First-principles data

1. two-atom system of uncharged Zr and Au in free space, for the lowest-energy unrestricted determinant found: scalar-relativistic r2SCAN mean-square total spin ⟨S²⟩ at a distance of 1.4 Å 3.76, mean-square total spin ⟨S²⟩ at a distance of 1.5 Å 3.76, mean-square total spin ⟨S²⟩ at a distance of 1.6 Å 3.76, mean-square total spin ⟨S²⟩ at a distance of 1.8 Å 3.76, mean-square total spin ⟨S²⟩ at a distance of 2 Å 3.76, mean-square total spin ⟨S²⟩ at a distance of 2.2 Å 3.76
2. an isolated pair of neutral Y and Ag atoms, lowest electronic state found, spin-unrestricted: scalar-relativistic r2SCAN mean-square total spin ⟨S²⟩ at a distance of 2.2 Å 0.76, mean-square total spin ⟨S²⟩ at a distance of 2.4 Å 0.75
3. an isolated pair of neutral K and Os atoms, lowest electronic state found, spin-unrestricted: scalar-relativistic r2SCAN mean-square total spin ⟨S²⟩ at a distance of 0.3 Å 0.76, mean-square total spin ⟨S²⟩ at a distance of 0.35 Å 0.76, mean-square total spin ⟨S²⟩ at a distance of 0.4 Å 0.76, mean-square total spin ⟨S²⟩ at a distance of 0.45 Å 0.76, mean-square total spin ⟨S²⟩ at a distance of 0.5 Å 0.76, mean-square total spin ⟨S²⟩ at a distance of 0.6 Å 0.75
4. two-atom system of uncharged Sr and Xe in free space, for the lowest-energy unrestricted determinant found: scalar-relativistic r2SCAN mean-square total spin ⟨S²⟩ at a distance of 0.35 Å 6.01, mean-square total spin ⟨S²⟩ at a distance of 0.4 Å 2.01, mean-square total spin ⟨S²⟩ at a distance of 0.45 Å 0.00, mean-square total spin ⟨S²⟩ at a distance of 0.5 Å 6.01, mean-square total spin ⟨S²⟩ at a distance of 0.6 Å 0.00, mean-square total spin ⟨S²⟩ at a distance of 0.7 Å 0.00
5. an isolated pair of neutral Cu and Sr atoms, lowest electronic state found, spin-unrestricted: scalar-relativistic r2SCAN mean-square total spin ⟨S²⟩ at a distance of 0.6 Å 3.76, mean-square total spin ⟨S²⟩ at a distance of 0.7 Å 0.79, mean-square total spin ⟨S²⟩ at a distance of 0.8 Å 0.78, mean-square total spin ⟨S²⟩ at a distance of 0.9 Å 0.77, mean-square total spin ⟨S²⟩ at a distance of 1 Å 0.77, mean-square total spin ⟨S²⟩ at a distance of 1.1 Å 0.77
6. two-atom system of uncharged Cd and In in free space, for the lowest-energy unrestricted determinant found: scalar-relativistic r2SCAN mean-square total spin ⟨S²⟩ at a distance of 0.35 Å 3.77, mean-square total spin ⟨S²⟩ at a distance of 0.4 Å 0.76, mean-square total spin ⟨S²⟩ at a distance of 0.45 Å 0.77, mean-square total spin ⟨S²⟩ at a distance of 0.5 Å 1.75, mean-square total spin ⟨S²⟩ at a distance of 0.6 Å 0.76, mean-square total spin ⟨S²⟩ at a distance of 0.7 Å 0.76
7. an isolated pair of neutral N and Ne atoms, lowest electronic state found, spin-unrestricted: scalar-relativistic r2SCAN mean-square total spin ⟨S²⟩ at a distance of 1.3 Å 0.76, mean-square total spin ⟨S²⟩ at a distance of 1.4 Å 0.76, mean-square total spin ⟨S²⟩ at a distance of 1.5 Å 3.76, mean-square total spin ⟨S²⟩ at a distance of 1.6 Å 3.76, mean-square total spin ⟨S²⟩ at a distance of 1.8 Å 3.75, mean-square total spin ⟨S²⟩ at a distance of 2 Å 3.75
8. two-atom system of uncharged Cu and Ba in free space, for the lowest-energy unrestricted determinant found: scalar-relativistic r2SCAN mean-square total spin ⟨S²⟩ at a distance of 0.7 Å 3.76, mean-square total spin ⟨S²⟩ at a distance of 0.8 Å 0.87, mean-square total spin ⟨S²⟩ at a distance of 0.9 Å 0.79, mean-square total spin ⟨S²⟩ at a distance of 1 Å 0.78, mean-square total spin ⟨S²⟩ at a distance of 1.1 Å 0.78, mean-square total spin ⟨S²⟩ at a distance of 1.2 Å 0.77
9. two-atom system of uncharged He and Te in free space, for the lowest-energy unrestricted determinant found: scalar-relativistic r2SCAN mean-square total spin ⟨S²⟩ at a distance of 1.4 Å 0.00, mean-square total spin ⟨S²⟩ at a distance of 1.5 Å 0.00, mean-square total spin ⟨S²⟩ at a distance of 1.6 Å 0.00, mean-square total spin ⟨S²⟩ at a distance of 1.8 Å 0.00, mean-square total spin ⟨S²⟩ at a distance of 2 Å 2.01, mean-square total spin ⟨S²⟩ at a distance of 2.2 Å 2.01
10. two-atom system of uncharged Os and Pt in free space, for the lowest-energy unrestricted determinant found: scalar-relativistic r2SCAN mean-square total spin ⟨S²⟩ at a distance of 0.45 Å 0.00, mean-square total spin ⟨S²⟩ at a distance of 0.5 Å 2.00, mean-square total spin ⟨S²⟩ at a distance of 0.6 Å 2.01, mean-square total spin ⟨S²⟩ at a distance of 0.7 Å 6.01, mean-square total spin ⟨S²⟩ at a distance of 0.8 Å 6.01, mean-square total spin ⟨S²⟩ at a distance of 0.9 Å 6.01
11. two-atom system of uncharged Ga and Ge in free space, for the lowest-energy unrestricted determinant found: scalar-relativistic r2SCAN mean-square total spin ⟨S²⟩ at a distance of 1.2 Å 0.76, mean-square total spin ⟨S²⟩ at a distance of 1.3 Å 0.76, mean-square total spin ⟨S²⟩ at a distance of 1.4 Å 0.76, mean-square total spin ⟨S²⟩ at a distance of 1.5 Å 0.76, mean-square total spin ⟨S²⟩ at a distance of 1.6 Å 0.76, mean-square total spin ⟨S²⟩ at a distance of 1.8 Å 0.76
12. two-atom system of uncharged P and Pd in free space, for the lowest-energy unrestricted determinant found: scalar-relativistic r2SCAN mean-square total spin ⟨S²⟩ at a distance of 0.25 Å 0.75, mean-square total spin ⟨S²⟩ at a distance of 0.3 Å 3.88, mean-square total spin ⟨S²⟩ at a distance of 0.35 Å 0.80, mean-square total spin ⟨S²⟩ at a distance of 0.4 Å 0.77, mean-square total spin ⟨S²⟩ at a distance of 0.45 Å 0.76, mean-square total spin ⟨S²⟩ at a distance of 0.5 Å 0.76